## AlGa2InO6(001) surface in #15, 10.4 Å slab
sX-LDA results
electron affinity: 5.00 eV